- orthorhombic Re4SrSi2 (space group Cmmm), nonmagnetic calculation: PBE shear modulus 90 GPa, Young's modulus 219 GPa
- orthorhombic MoV4BC4 (space group Cmcm), nonmagnetic calculation: PBE shear modulus 193 GPa, Young's modulus 477 GPa
- γ-WFe2O6: r2SCAN shear modulus 73 GPa, Young's modulus 195 GPa
- tetragonal InCo2Zr2 (space group P4/mbm): r2SCAN shear modulus 61 GPa, Young's modulus 157 GPa
- orthorhombic PtK2S2 (space group Immm): r2SCAN+rVV10 shear modulus 23 GPa, Young's modulus 60 GPa
- orthorhombic WO2 (space group Pbcn): r2SCAN shear modulus 132.5 GPa, Young's modulus 345 GPa
- hexagonal Cr2V3B12 (space group P6/mmm): r2SCAN shear modulus 230 GPa, Young's modulus 526 GPa
- tetragonal EuSrSi4 (space group I-4m2): r2SCAN shear modulus 47 GPa, Young's modulus 112 GPa
- tetragonal Bi2GdO4Br (space group P4/mmm): r2SCAN shear modulus 40 GPa, Young's modulus 101 GPa
- tetragonal FeMn (space group P4/mmm): PBE shear modulus 129 GPa, Young's modulus 314 GPa
- Lu2Ti2BS3 (space group P-3m1): PBE shear modulus 80.6 GPa, Young's modulus 196 GPa
- Ca2Au2ZnAs (space group Pmc21), no spin: r2SCAN shear modulus 31.8 GPa, Young's modulus 82.5 GPa
- rhombohedral VTiC2 (space group R-3m): PBE shear modulus 204 GPa, Young's modulus 492 GPa
- cubic ordered TiTa0.5Nb0.5 (space group Fm-3m): PBE shear modulus 15 GPa, Young's modulus 42 GPa
- rhombohedral Zn2CdF6 (space group R-3): r2SCAN+rVV10 shear modulus 22 GPa, Young's modulus 57 GPa
- cubic TaFeBa2O6 (space group Fm-3m): r2SCAN+U shear modulus 95 GPa, Young's modulus 239 GPa
- RhPt4Ga3 (space group Pbam): PBE shear modulus 62.4 GPa, Young's modulus 169 GPa
- cubic Pd2ScY (space group Fm-3m): r2SCAN shear modulus 25 GPa, Young's modulus 71 GPa
- ScRhGe (space group Pnma): r2SCAN shear modulus 66.5 GPa, Young's modulus 173 GPa
- monoclinic CrSiP2N6 (space group Cm): r2SCAN shear modulus 180 GPa, Young's modulus 439 GPa
- tetragonal W2TiScB6 (space group I41md): r2SCAN shear modulus 242.8 GPa, Young's modulus 568 GPa
- Gd2MnOs3 (space group P63/mmc): r2SCAN shear modulus 42 GPa, Young's modulus 116 GPa
- Ba2TaO3(BO3) (space group Cc): r2SCAN shear modulus 45 GPa, Young's modulus 117 GPa
- CsNaS (space group P4/nmm): r2SCAN+rVV10 shear modulus 13 GPa, Young's modulus 32 GPa
- monoclinic RbSmC2O6 (space group C2/c): r2SCAN+rVV10 shear modulus 25 GPa, Young's modulus 67 GPa
- orthorhombic GaCu2Se2I (space group Cmc21): r2SCAN+rVV10 shear modulus 24.7 GPa, Young's modulus 65.5 GPa
- tetragonal LiBF4 (space group P-42m): r2SCAN+rVV10 shear modulus 9 GPa, Young's modulus 25 GPa
- orthorhombic Al2PdLa (space group Cmcm): r2SCAN shear modulus 37 GPa, Young's modulus 97 GPa
- rhombohedral Zn4KP3 (space group R-3m): r2SCAN+rVV10 shear modulus 37 GPa, Young's modulus 92 GPa
- La2MgAg (space group Fm-3m): r2SCAN shear modulus 13 GPa, Young's modulus 36 GPa
- orthorhombic BiMnO4B (space group Pnma): r2SCAN+U shear modulus 24.6 GPa, Young's modulus 65.6 GPa
- Rb2CrVF6 (space group I4/mmm): r2SCAN+U shear modulus 34 GPa, Young's modulus 86 GPa